Compound & Space group & System & Theory & Remark & Result \\
\hline
Hg2CdZnSe4 & I-4, #82 & - & r2SCAN+rVV10 & - & average volume per atom 27 A^3/atom \\
2H-AuAlO2 & - & - & r²SCAN & - & density 9.55 g/cm3; decomposition energy ΔE_d (compound minus competing phases) 15 meV/atom; cohesive energy per atom 5.26 eV/atom \\
RbKHfTaON3 & R3m & - & HSE & - & calculated direct band gap 2.85 eV \\
BaEuF4 & P21/m, #11 & - & r²SCAN & the magnetic order is undecided & highest magnetic moment on any atom 6.75 Bohr magnetons; volume magnetization μ_0M 0.84 T; energy of the lowest non-ferromagnetic order relative to the ferromagnetic state 0.0 meV per magnetic atom \\
ScAlO3 & P63cm & temperature: 300, grain: 20 & Boltzmann equation in r2SCAN & - & orientation-averaged phonon thermal conductivity at room temperature from r²SCAN Boltzmann transport calculations 17.44 W m⁻¹ K⁻¹; lattice thermal conductivity along the least conductive direction at room temperature (BTE, r2SCAN) 17.10 W m⁻¹ K⁻¹; lattice thermal conductivity anisotropy ratio κ_max/κ_min at room temperature (BTE, r2SCAN) 1.06; mean fractional phonon linewidth at room temperature from r²SCAN Boltzmann transport calculations 1.30 %; relative coherence contribution to the lattice thermal conductivity at room temperature (BTE, r2SCAN) 6.00 %; direction-averaged κ_L (r2SCAN, 300 K, 20 nm grains) 6 W m⁻¹ K⁻¹ \\
ScBeSi & P-6m2 & - & r²SCAN & - & density 3.01 g/cm3; decomposition energy ΔE_d (compound minus competing phases) -23 meV/atom; cohesive energy per atom 4.79 eV/atom; density of states at the Fermi level 0.37 per eV per atom \\
Zn2Ni11O13 & Immm & - & r2SCAN+U & - & mean free path at which the normalized cumulative κ_ph reaches 0.5 at room temperature in r²SCAN+U BTE calculations 179.1 nm; four-phonon contribution to the total scattering rate of heat-carrying phonons at room temperature (BTE, r2SCAN+U) 6.3 % \\
SbTe4 & C2/m, #12 & - & G₀W₀@r2SCAN & - & G0W0 quasiparticle lifetime of electrons 2 eV above the Fermi level 6.9 fs; G0W0 electron inelastic mean free path at 2 eV 4.6 nm; G0W0 electron inelastic mean free path at 5 eV 3.6 nm; G0W0 quasiparticle lifetime of holes 2 eV below the Fermi level 6.9 fs; hole λ_inel (2 eV, G₀W₀) 6.9 nm \\
ZnBe4Te5 & R3m & temperature: 300 & Boltzmann equation in the hybrid HSE06 & - & average lattice thermal conductivity at room temperature from the Boltzmann transport equation (HSE06) 26.83 W m⁻¹ K⁻¹; lattice thermal conductivity along the least conductive direction at room temperature (BTE, HSE06) 15.43 W m⁻¹ K⁻¹; highest-to-lowest directional ratio of lattice thermal conductivity κ_l at room temperature obtained by solving the BTE with HSE06 2.11; mean relative phonon linewidth at room temperature (BTE, HSE06) 0.41 %; wave-like tunneling fraction of κ_L at room temperature from the Boltzmann transport equation with HSE06 0.39 % \\
Cu2GaAl3 & P-4m2, #115 & - & r²SCAN & - & heat of formation -0.2 eV/atom \\
LuGaO3 & P63cm, #185 & - & r²SCAN & - & net spin moment 0.0 μB/atom \\
Ta2PtC & P63/mmc, #194 & - & r²SCAN & - & net spin moment 0.0 μB/atom \\